Simulation summary

| Crystal | Space group | System | Theory | Result |
|---|---|---|---|---|
| LaYO3 | Imma | (120) surface, ending in O over LaYO | r2SCAN | Δz of surface O (positive away from the slab center) 0.07 Å |
| (010) ordered SrSe<sub>0.2</sub>S<sub>0.8</sub> surface | C2/m, monoclinic | terminated by Sr<sub>5</sub>SeS<sub>4</sub> over Sr<sub>5</sub>SeS<sub>4</sub> | r²SCAN+rVV10 | Δz of surface Sr (positive away from the slab center) -0.16 Å; Δz of surface S (positive away from the slab center) -0.08 Å; Δz of surface Se (positive away from the slab center) 0.12 Å |
| (111) L12 Pt<sub>3</sub>Zn surface | - | terminated by Pt<sub>3</sub>Zn over Pt<sub>3</sub>Zn | r2SCAN | Δz of surface Pt (positive away from the slab center) -0.04 Å; Δz of surface Zn (positive away from the slab center) -0.01 Å |
| (001) Lu<sub>2</sub>O<sub>7</sub>Si<sub>2</sub> surface | P4<sub>3</sub>2<sub>1</sub>2, tetragonal | terminated by half a plane of Lu<sub>2</sub>Si<sub>2</sub>O<sub>2</sub> over O, O, O, O, O, Lu<sub>2</sub>Si<sub>2</sub>O<sub>2</sub>, O, O, O, O, O, Lu<sub>2</sub>Si<sub>2</sub>O<sub>2</sub>, O, O, O, O, O and Lu<sub>2</sub>Si<sub>2</sub>O<sub>2</sub> | r2SCAN | Δz of surface Si (positive away from the slab center) -0.73 Å; Δz of surface O (positive away from the slab center) 0.23 Å; Δz of surface Lu (positive away from the slab center) -0.46 Å |
| (100) tetragonal FOY surface | P4/nmm, tetragonal | terminated by FOY over FOY | r2SCAN | Δz of surface Y (positive away from the slab center) -0.18 Å; Δz of surface O (positive away from the slab center) 0.04 Å; Δz of surface F (positive away from the slab center) -0.09 Å |
| (100) LuNiO<sub>3</sub> surface | Imma, orthorhombic | terminated by half a plane of O over LuNiO | r2SCAN | Δz of surface O (positive away from the slab center) -0.40 Å |
| baddeleyite-type TiO2 | P21/c | (010) surface, ending in half a plane of O over O | r2SCAN | Δz of surface O (positive away from the slab center) -0.14 Å |
| Ba2Pd2Ga3 | C2/m | (100) surface, ending in Ga over Ba | r2SCAN | Δz of surface Ga (positive away from the slab center) -0.14 Å |
| (10-1) perovskite BiO<sub>3</sub>Sr surface | - | terminated by O over O and O | r2SCAN | Δz of surface O (positive away from the slab center) -0.40 Å |
| (100) AlCa<sub>3</sub>N<sub>3</sub> surface | P2<sub>1</sub>/c, monoclinic | terminated by Ca over Ca and N | r2SCAN | Δz of surface Ca (positive away from the slab center) -0.17 Å |
| Hf3ZrO8 | P-1 | (10-2) surface, ending in 4 O over 2 O | r2SCAN | Δz of surface O (positive away from the slab center) -0.08 Å |
| CaAl2Se2S2 | Cccm | (011) surface, ending in SeS over Al | r2SCAN | Δz of surface S (positive away from the slab center) 0.03 Å; Δz of surface Se (positive away from the slab center) 0.15 Å |
| (111) anti-bixbyite N<sub>2</sub>Zn<sub>3</sub> surface | - | terminated by 3 Zn over 6 Zn, 3 Zn and 6 N | r2SCAN | Δz of surface Zn (positive away from the slab center) -0.28 Å |
| Ba2LaSbO6 | R-3 | (10-11) surface, ending in half a plane of La over O | r2SCAN | Δz of surface La (positive away from the slab center) -0.19 Å |
| (101) Br<sub>4</sub>KTl surface | Pnna, orthorhombic | terminated by Br over Tl, Br, Br, Br and K | r²SCAN+rVV10 | Δz of surface Br (positive away from the slab center) -0.16 Å |
| (110) La<sub>5</sub>N<sub>9</sub>Si<sub>3</sub> surface | Cmce, orthorhombic | terminated by half a plane of La<sub>4</sub>N<sub>4</sub> over La | r2SCAN | Δz of surface La (positive away from the slab center) -0.20 Å |